Simulation summary

1. BaSrBe4N4 [P4/nbm], (001) surface: r2SCAN+rVV10 ionization potential (semilocal DFT) 1.22 eV, EA (semi-local DFT) -0.65 eV
2. Mg4CdTe5 [I-4], (210) surface, against: water: r2SCAN+rVV10 ionization potential (semilocal DFT) 6.05 eV, EA (semi-local DFT) 3.38 eV
3. ZnVOF5 [I4mm], (110) surface: r2SCAN+rVV10 ionization potential (semilocal DFT) 9.14 eV, EA (semi-local DFT) 6.48 eV
4. Li₂CaHf₂N₄ [R3̄m], (0001) surface plane: r2SCAN+rVV10 ionization potential (semilocal DFT) 2.33 eV, EA (semi-local DFT) 0.93 eV
5. Sr₃Zr₂O₇ [I4/mmm], (001) surface plane: DFT (r2SCAN) ionization potential (semilocal DFT) 4.52 eV, EA (semi-local DFT) 0.73 eV
6. BSe [C2/m], (20-1) surface: r2SCAN+rVV10 ionization potential (semilocal DFT) 5.09 eV, EA (semi-local DFT) 2.84 eV
7. ordered Ba₀.₅Sr₀.₅AlGeN₃ [Pmc2₁], (110) surface plane, atoms: as cut: DFT (r2SCAN) ionization potential (semilocal DFT) 3.65 eV, EA (semi-local DFT) 1.07 eV
8. Na₂ZnSi₅ [I4̄2d], (110) surface plane, against: TiO2: r2SCAN+rVV10 (remark: the crystal distorts in a learned potential) ionization potential (semilocal DFT) 3.34 eV, EA (semi-local DFT) 2.80 eV
9. Li₂CdSiTe₃Se [Cm], (110) surface plane, against: water: r2SCAN+rVV10 (remark: from the mean of two faces 0.6 eV apart; about 0.8 eV more on a face of like energy; a learned potential puts a cut that couldn't be used 0.05 J/m² lower) ionization potential (semilocal DFT) 5.37 eV, EA (semi-local DFT) 3.66 eV
10. Ba₂Sr₂O(O₂)₃ [P4/mmm], (001) surface plane: r2SCAN+rVV10 (remark: the crystal distorts in a learned potential) ionization potential (semilocal DFT) 4.62 eV, EA (semi-local DFT) 2.24 eV
11. Cd₅Zn(SH)S₅Cl [Pmn2₁], (010) surface plane: r2SCAN+rVV10 ionization potential (semilocal DFT) 7.18 eV, EA (semi-local DFT) 5.36 eV
12. TlHoTe2 [R-3m], (10-14) surface, against: TiO2: r2SCAN+rVV10 (remark: 4f levels left out) ionization potential (semilocal DFT) 4.03 eV, EA (semi-local DFT) 3.29 eV
13. CuCl₂ [Cmc2₁], (010) surface plane: r2SCAN+rVV10 ionization potential (semilocal DFT) 7.27 eV, EA (semi-local DFT) 6.38 eV
14. SbO(AsO₄) [P4/n], (001) surface plane: r2SCAN+rVV10 ionization potential (semilocal DFT) 8.51 eV, EA (semi-local DFT) 6.09 eV
15. Ga2AlF7 [Cmcm], (001) surface: r2SCAN+rVV10 ionization potential (semilocal DFT) 7.75 eV, EA (semi-local DFT) 3.50 eV
16. GaOF [Pmmn], (001) surface plane: r2SCAN+rVV10 ionization potential (semilocal DFT) 8.48 eV, EA (semi-local DFT) 4.65 eV
17. LiMgCd₂ZnInS₆ [P2/m], (001) surface plane: r2SCAN+rVV10 ionization potential (semilocal DFT) 6.91 eV, EA (semi-local DFT) 4.88 eV
18. palmierite-type Ba₃Nb₂O₈ [R3̄m], (101̄1) surface plane: r2SCAN+rVV10 (remark: about 1.4 eV more on a face of like energy) ionization potential (semilocal DFT) 5.02 eV, EA (semi-local DFT) -0.21 eV
19. Li₂FeO₄ [Fd3̄m], (111) surface plane, atoms: as cut: r2SCAN+rVV10 ionization potential (semilocal DFT) 1.80 eV, EA (semi-local DFT) 0.73 eV
20. Cd(OH)Cl [P3̄m1], (0001) surface plane: r2SCAN+rVV10 ionization potential (semilocal DFT) 8.28 eV, EA (semi-local DFT) 5.69 eV
21. GaTi₂VO₈ [Pc], (010) surface plane, atoms: as cut: r2SCAN+rVV10 ionization potential (semilocal DFT) 6.99 eV, EA (semi-local DFT) 4.77 eV
22. chalcopyrite BeSiAs₂, (110) surface plane: r2SCAN+rVV10 ionization potential (semilocal DFT) 5.37 eV, EA (semi-local DFT) 4.10 eV
23. Cs₂BeI₄ [P2₁/m], (101̄) surface plane, atoms: as cut: r2SCAN+rVV10 ionization potential (semilocal DFT) 5.18 eV, EA (semi-local DFT) 0.65 eV
24. wurtzite MgTe [P6₃mc], (101̄0) surface plane: DFT (r2SCAN) ionization potential (semilocal DFT) 6.20 eV, EA (semi-local DFT) 3.04 eV